When Fe2CuGe2 (space group Pmma) (compare: mixture) is calculated with BEEF-vdW against the same mixture relaxed again, the energy in BEEF-vdW above the mixture of its competing phases is 2 meV per atom.